Calculated properties

Q: What does r2SCAN give for BaIn2O4 (space group Fd-3m, No. 227) (at 6 gigapascals)?
A: The static dielectric constant is 9.9.